Crystal; Symmetry; Case; Theory; Remark; Result
Pd2PbBi; Cm; r2SCAN structure, axes c < a < b; PBEsol; -; v_F (Fermi-surface average) 6.26 ×10⁵ m/s
Si(110) bearing one H per top Si atom, following adsorption of 1.6 HF per nm²; -; removal of one surface atom as SiHF2(g), 1.25 nm^2 surface supercell; r²SCAN+rVV10; "not checked against measurements; a rebuilt layer, which a real surface needn't reach; an upper bound"; removal energy of the most easily removed site found, with surface species providing any ligands 2.97 eV
bare amorphous InGaZnO4; -; "C atom (bonded to 3 H and C; 0.5 Å above the adsorbate-free surface's top heavy atom; one of 3 alike) of intact adsorbed Si(OEt)4, coverage 0.86 per nm²"; r²SCAN ΔSCF on r²SCAN+rVV10 geometries; "not checked against measurements; one small patch, and a learned potential made the glass; at best metastable, as a reacted form is lower"; "core-level C 1s binding-energy shift (relative to C bonded to 3 H and C in gaseous Si(OEt)4) -0.23 eV; initial-state part of the C 1s shift (relative to C bonded to 3 H and C in gaseous Si(OEt)4) 0.94 eV; final-state (screening) part of the C 1s shift (relative to C bonded to 3 H and C in gaseous Si(OEt)4) -1.17 eV"
InP; -; Au at the In position (AuIn), spin magnetic moments of 2 and 1 μB in charge states 0 and -1, respectively; HISS; "the spin is unsure; from an extrapolated curve; such barriers missed their lab check, and real ones can be far lower"; "classical activation energy for electron capture at charge 0, from the CC diagram 1.40 eV; hole capture barrier E_b (classical, CCD, initial charge state q = -1) 0.27 eV"
dissociative attachment process e + GeBr3I → Br⁻ + GeBr2I in the gas phase; -; -; r²SCAN-D4//ωB97X-D3(BJ); not checked against measurements; thermochemical threshold E_th(0 K) -0.39 eV
cyclic CCHCHCHCHCH adsorbed on the Rh(111) surface; -; -; RPBE//rev-vdW-DF2; the same calculation in rev-vdW-DF2 missed its lab check; formation energy with CH4(g) and H2(g) as reference states 7.46 eV
Mo2N; I4_1/amd; Cu interstitial defect (Cu_{i}); RPBE on r²SCAN geometries; "not checked against measurements; the host's order may not be its lowest; the perfect host can distort, which makes this less sure; the ideal crystal is unstable in this method; a lower, rearranged form of the interstitial may be missing"; Cu defect formation energy (reference: elemental bulk Cu) 2.76 eV
HfO2; Pca21; C on O's site next to Ta on Hf's site, charge -1, at a 4-fold site of O, C1 symmetry, atom: the defect's C, with 1 Ta, 3 Hf and 4 O as neighbours; r²SCAN; -; "ω_E (stiffest axis, all other atoms clamped) 899 1/cm; Einstein-oscillator wavenumber ν̃_E for one atom vibrating along its second-stiffest axis in an otherwise rigid lattice 662 1/cm; ν̃_E (softest axis, all other atoms fixed) 605 1/cm"
O2 adsorbed on H-terminated 4H-SiC(0001), with one H on each top Si atom; -; coverage 1.02 per nm², reacted: split into 2 × OH (with H from the surface, on Si), 1 O-O bond opened; rev-vdW-DF2//r²SCAN+rVV10; "not checked against measurements; other products may be lower"; energy of reactive adsorption from the gas phase, negative for exothermic adsorption -6.74 eV
O vacancy close to the GaN(0001)/Al2O3 interface; -; 1.1 Å into the amorphous Al2O3 from interface 1, the Ga face, (0001), of GaN against Al2O3, total charge 0, reaction: the O vacancy + H2 → 2 H on its cations; r²SCAN; "one path at one site in one model; not checked against measurements"; "forward barrier height 0.40 eV; reverse barrier 1.83 eV; reaction energy, ΔE -1.43 eV"
zinc blende AlP; -; O at the P position (OP), charge state +1, O relaxed off-center; PBEsol; -; "interatomic distance from O to each of its 3 nearest Al among the neighbours of O and of its original site 1.93 Å; longitudinal force constant between O and each of the 3 nearest Al atoms neighboring it or its starting site 3.7 eV/Å²; distance r(O–Al) to the 4th nearest Al (counting atoms neighbouring O or its site before relaxation) 3.40 Å; O–Al stretching force constant for the 4th nearest Al among the neighbors of O and of its initial site -0.7 eV/Å²"
S on Se's site in free-standing monolayer MoSSe (Janus 2H); -; -; rev-vdW-DF2; -; q at E_F = E_VBM + E_g/2 0.00 e
N2H4* dissociation to 2 NH2* on the Mo(110) surface covered with 7.1 NH per nm²; -; cell cross-section 1.12 nm^2; rev-vdW-DF2; "this method missed its lab check on clean surfaces' barriers; the layer has a lower arrangement that the search missed; the search may have missed a lower arrangement of the layer; any barrier to entering the layer is left out"; saddle-point energy with respect to the gaseous reactant -0.77 eV
a-In–Ga–Zn–O with cation ratio In:Ga:Zn = 1:3:2; -; "O atom (bonded to 2 In and 2 Ga; 2.46 Å from the defect) at an O vacancy holding one H (charge -1; as H on metal; the missing O was bonded to 1 In, 1 Ga and 2 Zn; nearest metals Zn at 1.4 Å, Ga at 1.6 Å, Zn at 2.3 Å, In at 2.4 Å and Ga at 3.4 Å)"; r²SCAN; "not checked against measurements; a learned potential made the glass; it may ionize in a larger cell; metals trap two of the electrons, and in HSE06 such forms are almost never as stable as charge +1; without the cell's charged background, about 0.2 eV higher per unit of positive charge; with the core hole its sign may differ"; "initial-state ΔBE(O 1s) vs. the O mean in the defect-free film -0.02 eV; initial-state O 1s core-level binding energy shift relative to the same atom in the defect-free structure -0.42 eV"
CH2NH on Si/Ti-terminated Ti5Si3(0001); -; -; optB88-vdW//rev-vdW-DF2; "the same calculation in rev-vdW-DF2 missed its lab check on binding energies; the program warned about an electronic state"; "adsorption Gibbs free energy ΔG_ads(T, p) at T = 200 °C and p = 10 Pa, harmonic approximation -1.43 eV; adsorption Gibbs free energy ΔG_ads(T, p) at T = 300 °C and p = 10 Pa, harmonic approximation -1.15 eV; adsorption Gibbs free energy ΔG_ads(T, p) at T = 400 °C and p = 10 Pa, harmonic approximation -0.88 eV"
gaseous Rh(iPr-amd)(CO)2; -; name: dicarbonyl(N,N'-diisopropylacetamidinato)rhodium; ωB97M-V//ωB97X-D3(BJ); not checked against measurements; "IP_vert 7.38 eV; first adiabatic ionization energy 7.03 eV; electron affinity (adiabatic) 0.31 eV; first VDE of the corresponding monoanion 1.28 eV"
a-In–Ga–Zn–O with cation ratio In:Ga:Zn = 4:2:3; -; "In atom (bonded to 4 O; 3.34 Å from the defect) at an O vacancy (charge +2; the missing O was bonded to 2 In and 2 Zn; nearest metals Zn at 2.3 Å, In at 2.5 Å, Zn at 2.6 Å, In at 3.1 Å and In at 3.3 Å)"; r²SCAN; "such values missed their lab check, which had only other elements; a learned potential made the glass"; "C_Q (e²qQ/h) of ¹¹⁵In -337 MHz; EFG asymmetry parameter η 0.65"
isolated neutral Rb–Zr atom pair; -; lowest electronic state found, head-on collision, vs. center-of-mass energy; scalar-relativistic Hartree-Fock; not checked against measurements; "internuclear separation at closest approach for E = 1 eV 2.726 Å; internuclear separation at closest approach for E = 3 eV 2.279 Å; internuclear separation at closest approach for E = 10 eV 1.873 Å; internuclear separation at closest approach for E = 30 eV 1.540 Å; internuclear separation at closest approach for E = 100 eV 1.196 Å; internuclear separation at closest approach for E = 300 eV 0.909 Å"
beta-Ga2O3; -; Ni interstitial defect (Ni_{i}), Δμ_i = 0 for all elements, relative to the elemental phases; r²SCAN with HSE06 band edges; "a lower state may be missing; not checked against measurements"; "defect formation energy E^f for a mid-gap Fermi level 1.54 eV; lowest-formation-energy charge state at midgap 2 e"
PbSnO3 (perovskite); -; unstressed R3c cell, pseudocubic setting a ≤ b ≤ c, monodomain, constant strain, 0 K; LDA; "not checked against measurements; the cell is polar, so this may be a frozen ferroelectric's response"; "lowest principal static k-value 44.8; intermediate principal static dielectric constant 52.6; maximum static dielectric eigenvalue ε_max 52.9"
α-cristobalite SiO2(101) with 4.9 single silanols per nm²; -; "etch step (*O)2SiF2 + HCl(g) + H2O(g) → (*O)SiClF2 + *OH + H2O(g) (HCl breaking the Si-O back bond, with H2O as the proton's relay; once the site has reacted with 1 HF), 1.63 nm² cell"; HSE06-D3(BJ)//r²SCAN+rVV10; "r2SCAN+rVV10 missed its lab check on barriers; a better way to the gas may need less; a higher saddle may lie on the way; the saddle covers only a later part of the step; the saddle covers only part of the step"; overall barrier including desorption (largest rise from any state to a later one) 1.29 eV
Si dangling bond (backed by two N and one O) with P in place of the Si near the interface of Si4O5N2 on Si(001); -; a-Si4O5N2 side of interface 1, d = 4.1 Å; HSE06; one site in one model; "net spin magnetic moment in charge state 0 0.00 Bohr magnetons; nearest-neighbor distance of the P atom, to O, charge state 0 1.632 Å; Q(P) from IAO analysis, charge state 0 1.10 e"
amorphous Si3N4 with 4.3×10¹⁴ cm⁻² NH2 and 4.3×10¹⁴ cm⁻² NH; -; "reaction [C4H7O2]* + MoCl5 → Cl* + [C4H7O2]MoCl4 at a full inhibitor layer of butanoic acid (bound by nPrCOOH + NH2* → C4H7O2* + NH3; 4.3 per nm²), less one molecule per cell,, supercell area 1.16 nm², p_gas = 10 Pa"; transition-state theory on optB88-vdW//r²SCAN+rVV10; "not checked against measurements; an unconfirmed saddle; its edge-sharing tetrahedra may be unusually reactive; one patch of a glass that a learned potential made; the separated products may be too high; the slab has a lower form; with estimated vibrations"; "log₁₀ of the net reaction rate per surface site (s⁻¹) at 250 °C, side reactions ignored -12.4; log₁₀ of the net reaction rate per surface site (s⁻¹) at 400 °C, side reactions ignored -10.1; log₁₀ of the net reaction rate per surface site (s⁻¹) at 550 °C, side reactions ignored -8.6"
SnO2 anatase; -; I41/amd, cell relaxed at zero pressure, axes as in ideal anatase with a ≤ b; PBEsol; -; "cell length a 4.011 Å; lattice constant b 4.011 Å; c 10.246 Å; unit-cell volume per formula unit (V/Z) 41.21 Å^3"
ceria (CeO2); Fm-3m; interstitial Si; r²SCAN; -; "minimum Si–O interatomic distance in charge state +4 1.65 Å; minimum Si–O interatomic distance in charge state +3 1.65 Å"
NiAl; Pm-3m; free-standing wire, 1.29 nm across and running along [100],, 32 atoms/cell, cell formula Al16Ni16; RPBE on rescaled r²SCAN geometries; this method missed its lab check on elements' work functions; Φ 4.27 eV
initially bare Cu(111), after adsorbing 4.6 S per nm²; -; reaction 1/2 S2(g) → S(surface), 0.66 nm² cell; r²SCAN+rVV10; this method missed its lab check; "mean energy change of the reaction on going from zero to this coverage -2.28 eV; avg. reaction energy, initial coverage 1.5 nm⁻², final coverage as stated -2.27 eV"
Co; P63/mmc; free-standing 0.2 nm thick (0001) film, 1 atomic layer; r²SCAN on rescaled PBEsol geometries; this method missed its lab check on elements' work functions; Φ 4.42 eV
Heusler Pd2HfAl; Fm-3m; r2SCAN structure; HSE06; the lattice has imaginary phonons at 295 K in one or more functionals; "G/A (ballistic) across (001) 0.571 ×10¹⁵ S/m²; G/A (ballistic) across (110) 0.646 ×10¹⁵ S/m²; G/A (ballistic) across (111) 0.693 ×10¹⁵ S/m²"
Pca2₁ Hf0.5Zr0.5O2 with Y on 12.5% and Nb on 12.5% of the cation sites; -; relaxed lattice parameters and positions (zero stress), one Hf12Zr12Y4Nb4O64 SQS, no configurational averaging; r²SCAN+rVV10; not checked against measurements; "Hill-averaged bulk modulus 196 GPa; polycrystalline shear modulus in the Hill approximation 105 GPa"
wurtzite ZnO; P63mc; Fe on Zn's site, charge +1, spin 5/2, about C3v symmetry; r²SCAN on HSE06 geometries; -; "integrated spin density summed over all Fe sites 4.08 electrons; integrated spin density summed over all O sites 0.83 electrons; integrated spin density summed over all Zn sites 0.09 electrons"
the gas-phase dissociative ionization e⁻ + AlMe2(NEtMe) → AlMe2⁺ + NEtMe + 2 e⁻; -; -; r²SCAN-D4//ωB97X-D3(BJ); not checked against measurements; thermochemical threshold E_th(0 K) 10.00 eV